Calculated properties

* first transition state in the aqueous oxidation of the Ga-P bond of Ga(OH)2(H2O)-PH2 (a cluster model of GaP) by H2O2, 2 further explicit waters, etchant at 1 mol/L, multistep oxidation; at this point: Ga-O forms and 2 H transfers: B3LYP-D4/C-PCM Ga–P(leaving group) distance 2.338 Å, imaginary-mode frequency ν_i (magnitude) 851 cm-1, bond-forming Ga–O distance 2.102 Å, angle between the forming bond and the leaving-group bond 95 degrees
* Ca-substituted polar orthorhombic Hf0.5Zr0.5O2 with Ca on 6.25% of cation sites and 3.12% of the O sites vacant to compensate it, (001) film at -2% biaxial strain, one quasi-random Hf15Zr15Ca2O62 cell, uniform polarization reversal through the tetragonal structure: HSE06 on r2SCAN+rVV10 geometries (remark: not checked against measurements; the tetragonal structure is distorted; the reversed state isn't stable) kinetic barrier to reach the tetragonal polymorph 33.2 meV per formula unit
* Ge(111), each top Ge atom capped by one H, after adsorption of 0.8 HF nm⁻², 1.25 nm² cell: r2SCAN+rVV10 (remark: a rebuilt layer, which a real surface needn't reach; from a provisional projection) mean ICOHP per F-Ge bond, added F with 1 Ge neighbors -6.48 eV, ICOBI_avg (F–Ge) for added F with 1 F–Ge bonds 0.63
* H-free amorphous silicon oxycarbide (9% C) with one extra Ge atom, charge 0, mean over cells: r2SCAN meta-GGA (remark: not checked against measurements; the glass is a bond-switching model) E_m for migration 10 Å away from the lowest-energy site 3.19 eV
* β-Si3N4(0001) with 6.0 × 10¹⁴ F/cm² and 6.0 × 10¹⁴ NH/cm², etch step (*N)SiF3 + COF2(g) → *N(COF) + SiF4(g) (COF2 breaking the last Si-N back bond; once the site has reacted with 2 HF), 1.50 nm² cell: rev-vdW-DF2//r2SCAN+rVV10 (remark: r2SCAN+rVV10 missed its lab check on barriers) activation energy E_a with respect to the adsorbed reactant state 2.38 eV, E(TS) − E(separated reactants) 2.05 eV, activation energy of the reverse reaction starting from the adsorbed products 3.22 eV, effective barrier (largest energy rise from an earlier to a later state along the pathway, including desorption) 2.38 eV
* O-covered Ir(111) (0.25 ML, fcc sites, 2×2), Cl atom (in Cl4Nb; bonded to Nb, and to Ir of the surface; Cl-Nb 2.82 Å, Cl-surface Ir 2.41 Å) of reacted NbCl5 (split into Cl4Nb (on Ir and O) and Cl (on Ir)), coverage 0.98 per nm²: RPBE ΔSCF on r2SCAN+rVV10 geometries (remark: not checked against measurements; other products may be lower) ΔE_B(Cl 2p3/2) + Φ(adsorbate-free surface), relative to the average over 5 Cl bonded to Nb in gaseous NbCl5 -2.71 eV
* amorphous indium gallium zinc oxide with an atomic ratio of In:Ga:Zn = 2:1:1, O atom (bonded to 3 In and 1 Zn at 2.05 to 2.19 Å), defect-free, quenched sample 8: r2SCAN with semicore states (remark: such values missed their lab check; a learned potential made the glass) ¹⁷O quadrupolar coupling constant C_Q 2.89 MHz
* the reaction H2O* + F* → HF* + OH* on Pt(111): rev-vdW-DF2 (remark: the saddle is mainly another motion than the bond's breaking) d(O–H) at the transition state for the bond being cleaved 1.47 Å, r(H···F) of the newly forming bond in the transition structure 1.00 Å, imaginary frequency of the transition state (magnitude, rigid slab) 84 cm-1, net Bader charge of the adsorbate at the transition state -0.45 e, ΔZPE‡ (forward) -0.02 eV
* Sc-substituted polar orthorhombic Hf0.75Zr0.25O2 with Sc on 12.5% of cation sites and 3.12% of the O sites vacant to compensate it, stress-free, one quasi-random Hf21Zr7Sc4O62 cell, uniform polarization reversal with oxygen crossing the cation planes, through Pbcm: r2SCAN meta-GGA (remark: not checked against measurements) ferroelectric switching barrier 192.8 meV per formula unit, energy of the switched state referenced to the as-built state, dopants staying on the same sites 14.2 meV per formula unit, half of the polarisation reversal 2P_s along the c-axis 73.1 μC cm⁻²
* V_N–H pair near the Al2O3/GaN(0001) heterointerface, 6.2 Å into the GaN from interface 2, the N face, (000-1), of GaN against Al2O3: HSE06 hybrid DFT (remark: one site in one model; the passivant doesn't stay bonded at the defect; not checked against measurements) E_pass (vs. H2 molecules, E_F at GaN midgap, exothermic if negative) 0.21 eV
* free-standing wz-GaN(0001) (bulk space group P6_3mc, thickness of 7 cation layers), 2×2 cell, with 3 × (OH⁻ added on the positive face and H⁺ added on the negative face), doped with 1 Al for Ga per 35 Å² cell, dopants in the middle layers: PBEsol on r2SCAN+rVV10 geometries (remark: not checked against measurements; sensitive to the arrangement of H; its sign can depend on which middle layer the dopants took) change in E_vac(positive polar face) − E_vac(negative polar face) due to doping 0.05 eV
* clean (111) surface of copper, Ge atom (bonded to 2 Cl, and to 3 Cu of the surface) of intact adsorbed GeCl2, coverage 1.14 per nm²: PBEsol ΔSCF on r2SCAN+rVV10 geometries (remark: its lab check passed, but had no case like this; a 3p hole stands in for the 3d one; at best metastable, as a reacted form is lower) BE(Ge 3d5/2) relative to the Fermi edge with single-line experimental calibration 29.81 eV
* amorphous InZnO_x (In/Zn = 2/1), O atom (bonded to 2 In and 1 Zn; to 3 In and 1 Zn without the defect; 2.78 Å from the defect) at an O vacancy (charge +2; the missing O was bonded to 1 In and 3 Zn; nearest metals Zn at 1.8 Å, Zn at 2.0 Å, In at 2.7 Å, Zn at 2.7 Å and In at 3.3 Å): r2SCAN meta-GGA (remark: such values missed their lab check; a learned potential made the glass) ¹⁷O quadrupolar coupling constant C_Q -2.50 MHz, quadrupole asymmetry parameter η 0.84
* bixbyite yttrium(III) oxide, scandium-on-yttrium substitution (ScY), in its lowest form at each charge: r2SCAN meta-GGA (remark: not checked against measurements) lowest eigenvalue of the elastic dipole tensor in charge state 0 (positive for lattice expansion) -8.1 eV, second-largest principal component of the elastic dipole tensor for charge state 0 (positive if the defect expands the lattice) -8.1 eV, largest principal value of the elastic dipole tensor in charge state 0 (positive for lattice expansion) -6.0 eV
* one chlorine atom introduced into the amorphous Ru80P20 structure, mean over cells: r2SCAN on a learned potential's geometries (remark: a learned potential made the glass) ⟨l⟩ along the easiest endless path 1.1 Å
* aqueous conversion of [Zn(C6H18N4)(H2O)2]²⁺ (distorted octahedral, singlet, ligand bound by 4 amine N) to [Zn(C6H18N4)(H2O)]²⁺ (trigonal bipyramidal, singlet, ligand bound by 4 amine N), balanced by liquid water; ligand, in any protonation state: triethylenetetramine: PBE0-D3(BJ)/SMD//B3LYP-D4 with no outer waters (remark: not checked against measurements) standard free energy change ΔG° at 25 °C -12.6 kJ mol⁻¹
* surface of dried amorphous SiO2, with exposed Si atoms under strain and 1.4 free OH per square nanometre, C atom (bonded to 3 H and N; one of 4 alike) of intact adsorbed Zr(NEtMe)4, coverage 0.69 per nm²: HSE06 ΔSCF on r2SCAN+rVV10 geometries (remark: its lab check passed, but had no case like this; one small patch, and a learned potential made the glass; the surface is metastable, as it has a lower form; at best metastable, as a reacted form is lower) BE(C 1s) relative to E_vac of the surface prior to adsorption (single-line experimental calibration) 291.11 eV
* amorphous indium gallium zinc oxide with an atomic ratio of In:Ga:Zn = 1:1:2, In atom (with a share of the trapped electrons; neighbours O at 2.07, 2.20, 2.23, 2.35 and 2.40 Å; nearest metal Zn at 3.02 Å; 1.93 Å from the defect) at an O vacancy (charge 0; the missing O was bonded to 2 In, 1 Ga and 1 Zn; nearest metals Ga at 1.6 Å, In at 1.9 Å, Zn at 2.3 Å, In at 2.7 Å and Ga at 3.0 Å): r2SCAN meta-GGA (remark: a learned potential made the glass; includes a lasting rearrangement of the glass) n_s(defect) − n_s(no defect) within the same atom's sphere 0.05
* amorphous Ga-Zn oxide (Ga:Zn = 1:5), O atom (neighbours Ga at 1.84 Å (which has 4 O), Ga at 1.88 Å (4 O), Ga at 1.97 Å (3 O); 3.52 Å from the defect) at an O vacancy (charge 0; the missing O was bonded to 1 Ga and 3 Zn; nearest metals Ga at 1.6 Å, Zn at 1.7 Å, Zn at 2.6 Å, Zn at 2.8 Å and Ga at 3.2 Å): HSE06 ΔSCF on r2SCAN geometries (remark: not checked against measurements; a learned potential made the glass) ΔBE(O 1s) relative to the O mean in the defect-free film 0.23 eV
* aqueous cleavage of the Si-O bond of Si(OH)-O at a bridgehead of the cage Si(OSiH2O)3SiH (a cluster model of SiO2) by water (helped by H3PO4), 3 further explicit waters, etchant at 1 mol/L, associative path: LC-ωPBE-D3(BJ)/SMD//B3LYP-D4 (remark: this method missed its lab check) Gibbs free energy barrier at 25 °C (largest rise from the reactants or any preceding minimum) 83.2 kJ mol⁻¹, log10 of the reaction rate per bond in 1/s from the Eyring equation at 25 °C with 1 M etchant -1.8
* NH3-promoted aqueous hydrolysis of the Si–H bond in a Si(SiH3)(OH)2-H cluster representing silicon, 3 further explicit waters, etchant at 1 mol/L, associative path: ωB97M-V/C-PCM//B3LYP-D4 (remark: this method missed its lab check) ΔG of the reactant complex vs. separated reactants (25 °C) 20.5 kJ mol⁻¹, Gibbs free energy difference ΔG at 25 °C of transition state 1 (Si-O formation accompanied by H transfer) with respect to the sum of the isolated reactants 49.1 kJ mol⁻¹, relative Gibbs energy of the intermediate adduct (25 °C, separated reactants taken as zero) 42.4 kJ mol⁻¹, ΔG‡ of TS2 (Si–H scission with H transfer, 25 °C) measured from the separated reactants 71.2 kJ mol⁻¹, free energy of the product complex with respect to the isolated reactants at 25 °C -64.6 kJ mol⁻¹
* B1 tantalum monocarbide, niobium-on-tantalum substitution (NbTa): RPBE (remark: not checked against measurements) one third of the trace of the isotropic elastic dipole tensor, Tr(P)/3 (positive if the defect expands the lattice) 0.3 eV
* Fe segregant at the O-terminated Mo(110)/SiO2(0001) coincidence interface (SiO2 as α-quartz), one solute atom per 1.19 nm², matched at 17:6 surface cells, rotated by 4.7°, SiO2 strained by -0.9% and -4.3%: GGA-PBEsol (remark: not checked against measurements; an idealized interface, with no sites tried inside the SiO2; the partner has distorted) ΔE_seg for the most stable segregation site, bulk Mo substitutional reference (negative = attractive) -0.65 eV
* cleavage of the Si–O bond by H3PO4 in water for the SiF3-OSi(OH)3 cluster model of SiO2, no further explicit waters, etchant at 1 mol/L, associative path: r2SCAN-D4/SMD//B3LYP-D4 (remark: this method missed its lab check; in ωB97M-V/SMD it lies below a neighboring minimum, so is no barrier from that side) ΔG of TS2 vs. separated reactants (H transfer, 25 °C) 35.2 kJ mol⁻¹